Computed values

TiHf2NbC4 (Pmm2); optPBE-vdW; mean atomic volume: 12 Å³/atom